First-principles data

## monoclinic Pd6Au5Ag (space group P2/m)
HSE06 results
heat of formation: -0.13 eV atom⁻¹

## Fe4GaGe3 (space group R3)
SevenNet-l3i5 (machine-learned potential) results
heat of formation: -0.14 eV atom⁻¹